Simulation summary

formula	system	method	remark	result
O-covered TiN(111) (1 ML O in the sites the next N layer would occupy), 1/3 of the O carrying H	reaction Mo(PhEt)2 → Mo(PhEt)* + PhEt (Mo(PhEt)2 = bis(ethylbenzene)molybdenum), 1.62 nm² surface unit cell	optB88-vdW//r²SCAN+rVV10	not checked against measurements	ΔE, separated reactants → separated products -0.05 eV
Ru(0001) at full monolayer H* coverage on fcc sites	reaction MoOCl4 → MoOCl3* + Cl*, 1.01 nm² surface unit cell	r²SCAN+rVV10	the saddle may be that of another motion	q_B(reacting Ru, TS) from Bader charge analysis 0.27 e; q_B(reacting Mo, TS) from Bader charge analysis 2.15 e; q_B(reacting Cl, TS) from Bader charge analysis -0.48 e
amorphous HfO2 with 6.7 OH per nm²	reaction C8H11O2Si* + H* → C6H6 + C2H6O2Si* at a full inhibitor layer of trimethoxy(phenyl)silane (bound by SiPh(OMe)3 + H* → SiC8H11O2* + CH4O; 2.5 per nm²), 1.19 nm² cell	ωB97M-V//r²SCAN+rVV10	r2SCAN+rVV10 missed its lab check on layers' densities and losses; one patch of a glass that a learned potential made; other bonds change too	reaction barrier 1.84 eV; reaction energy before product desorption -0.50 eV; reaction energy after desorption of the gaseous product -0.13 eV; energy of desorption of the volatile product 0.37 eV
methyl-functionalized amorphous SiO2 (model of SiOCH) with 2.8 Si-CH3/nm² and 1.4 OH/nm²	reaction O-H* + Ru(EtCp)(dmpd) → O-Ru(dmpd)* + EtCpH (Ru(EtCp)(dmpd) = (2,4-dimethylpentadienyl)(ethylcyclopentadienyl)ruthenium), cell footprint 1.45 nm², gas pressure set to 10 Pa	transition-state theory on rev-vdW-DF2//r²SCAN+rVV10	this method missed its lab check on sticking probabilities; one patch of a glass that a learned potential made; the slab may have a lower form	log10 of the net rate per site in s⁻¹ at 150 °C, ignoring competing reactions -17.2; log10 of the net rate per site in s⁻¹ at 250 °C, ignoring competing reactions -13.2; log10 of the net rate per site in s⁻¹ at 350 °C, ignoring competing reactions -10.4; log10 of the net rate per site in s⁻¹ at 450 °C, ignoring competing reactions -8.6
W(110) (clean surface)	reaction C3H7O* → C3H7* + O* at a full inhibitor layer of isopropanol (bound by iPrOH → C3H7O* + ½ H2; 4.0 per nm²), 1.48 nm² surface unit cell	optB88-vdW//r²SCAN+rVV10	r2SCAN+rVV10 missed its lab check on layers' densities and losses; a higher saddle may lie on the way; an unconfirmed saddle; its electronic state is in doubt	reaction barrier 0.63 eV